Calculated properties

We ran r2SCAN on an N vacancy with added H and F near the interface of Al2O3 on GaN(0001) (distance from interface 1 1.5 Å, within GaN, (0001) Ga-face in contact with Al₂O₃) (remark: one site in one model; one charge is only metastable; includes a wider rearrangement of the stack; an unsure charge correction; the same calculation in HSE06 missed its lab check) and found that its (-1/-3) charge transition level above the VBM of GaN is 3.11 eV and its (-2/-3) charge transition level above the VBM of GaN is 3.12 eV.
We ran HSE06 on a Ga dangling bond with three N back-bonds plus an added Br atom near the interface between SiO₂ and the polar faces of GaN (distance from interface 1 0.7 Å, within GaN, (0001) Ga-face in contact with SiO₂) (remark: one site in one model; a metastable level; a lower structure may be missing; the passivant also bonds to other atoms; the passivant doesn't stay bonded at the defect; the defect moves or rebonds away from this site; a nearby site is lower; a lower state of another sort isn't counted; this method missed its lab check) and found that its (+1/0) charge transition level above the VBM of GaN is 0.48 eV.
When N on O's site near the interface of Al2SiO5 on GaN(0001) (0.8 Å into the amorphous Al2SiO5 from interface 1, the Ga face, (0001), of GaN against Al2SiO5, at a site bonded to 2 Al + 1 Ga) is calculated with TASK (remark: one site in one model; a metastable level in HSE06; the glass itself may hold the carrier; not converged with the cell's size; the same calculation in HSE06 missed its lab check), the (+1/0) charge transition level above the VBM of GaN is 0.12 eV.
We ran r2SCAN on a near-interface N vacancy complexed with 2 H atoms for Si₃N₄ on the polar faces of GaN (1.5 Å into amorphous Si₃N₄ from interface 1 (Ga face, (0001), of GaN)) (remark: one site in one model; one charge is only metastable; the glass itself may hold the carrier; the passivant doesn't stay bonded at the defect; the defect moves or rebonds away from this site; the same calculation in HSE06 missed its lab check) and found that its (+3/+1) charge transition level above the VBM of GaN is 0.50 eV and its (+2/+1) charge transition level above the VBM of GaN is -0.20 eV.